Calculations on the (0001) surface of alpha-Ta2C in P-3m1 with r²SCAN yield a surface energy σ of 3.1 J m⁻².